Calculated properties

Calculations on the aqueous cleavage of the Si-O bond of Si(OSiH3)2(OH)-OSiH3 (a cluster model of SiO2) by H3PO4 with H3O⁺ (3 further explicit waters, etchant at 1 mol/L, its parts already together, associative path) with ωB97M-V/C-PCM//B3LYP-D4 (remark: this method missed its lab check; in ωB97M-V/SMD it lies below a neighboring minimum, so is no barrier from that side) yield a Gibbs energy of the third transition state relative to the separated reactants (Si-O breaks, 25 °C) of 70.5 kJ/mol. With LC-ωPBE-D3(BJ)/SMD//B3LYP-D4, we obtain for Ta-O cleavage by aqueous HO2⁻ (O-O bond preserved) in a TaO(OH)2-OTaO(OH)2 cluster representing Ta2O5 (3 further explicit waters, etchant at 1 mol/L, a path on which the metal first binds the new group) (remark: this method missed its lab check; in ωB97M-V/SMD it lies below a neighboring minimum, so is no barrier from that side; includes the metal's uptake of water; the metal may hold too few waters; forms with a further bridge, which can be much lower, were left out) a Gibbs energy of the third transition state relative to the separated reactants (H transfer, 25 °C) of -158.3 kJ/mol. With ωB97M-V/SMD//B3LYP-D4, we obtain for the aqueous oxidation of the Ge-Si bond of GeHF2-SiH3 (a cluster model of SiGe) by H2O2 (3 further explicit waters, etchant at 1 mol/L, multistep oxidation) (remark: this method missed its lab check) a Gibbs energy of the third transition state relative to the separated reactants (Ge-O forms, O-O breaks and 2 H transfers, 25 °C) of 76.9 kJ/mol. Calculations on Si-H cleavage by OH⁻(aq) in Si(SiH3)3-H (cluster model for Si) (2 further explicit waters, etchant at 1 mol/L, associative path) with ωB97M-V/SMD//B3LYP-D4 (remark: this method missed its lab check; in ωB97M-V/SMD it lies below a neighboring minimum, so is no barrier from that side) yield a Gibbs energy of the third transition state relative to the separated reactants (H transfer, 25 °C) of 49.0 kJ/mol.